Computed values

SrNiAl4 (space group Cmcm), (010) surface by r²SCAN (remark: on (010), with the saddle 0.22 eV below the gas) -> r²SCAN barrier height Eb for dissociative chemisorption of gaseous NH₃ 0.00 eV
Hg₃BeTe₄ (mercury beryllium telluride) (space group P4̄3m) by HSE -> calculated minimum direct band gap 0.93 eV, calculated band gap in the presence of spin-orbit coupling 0.63 eV
Ta₄CN (space group C2/m) by r2SCAN, from the Fermi surface -> direction-averaged plasma frequency 5.53 eV
Sr₂Zr₇O₁₆ (strontium zirconium oxide) (space group R3̄) by r2SCAN+U ΔSCF, scaled to measurement -> estimated lowest 4f→5d absorption energy of Ce³⁺ 3.21 eV
Y2Be2GeO7 (space group P-421m), (100) surface by r²SCAN -> valence band maximum below the vacuum level 6.21 eV
MAX-phase Sc₂GaC by r²SCAN -> atomic volume 17.2 Å^3/atom
In₃CrO₆ (indium chromium oxide) (space group R3̄) by r2SCAN+U (remark: the magnetic order is undecided) -> maximum magnetic moment on an individual atom 2.48 μ_B, magnetization 0.00 T, energetic preference for ferromagnetism over the lowest-lying alternative ordering -2 meV per magnetic atom
CaPtZn₂ intermetallic (space group Pnma), (010) facet by r²SCAN -> E_surf 1.01 J m-2